Computed values

VNiSi in C2/m | SevenNet-0 (machine-learned potential) (remark: doubtful: it relaxed to a cell whose proportions differ from the given one's by over 8%; without LO-TO splitting) | top optical phonon: 428 cm-1